formula; space group; functional; energy of mixing from ScIn2AlN4 and ScGa2AlN4 in the Pm structure [meV/atom]
monoclinic ordered Sc0.25In0.25Ga0.25Al0.25N; Pm, No. 6; LDA; 33.76